A Ge-site vacancy in rutile GeO2 (charge -1, spin 1/2, about Cs symmetry, nucleus: Ge with 6 O at 1.73 to 2.03 Å, 2.86 Å from the atom with the most spin) was studied in DD-PBE0 on HSE06 geometries (remark: the state is in doubt), where its ⁷³Ge NQCC (eQV_zz/h) equals 49.8 MHz and its Voronoi spin population of the atom equals -0.002 electrons.

Within HSE06, Ge on Si's site next to interstitial O in α-quartz SiO2 (space group P3221) (charge +2, spin 1, about C1 symmetry, nucleus: Ge with 4 O at 1.69 to 1.91 Å, part of the defect, 3.3 Å from the atom with the most spin) is found to have a ⁷³Ge NQCC (eQV_zz/h) of -62.8 MHz, a quadrupole asymmetry parameter of 0.28 and a Voronoi spin population of the atom of 0.000 electrons.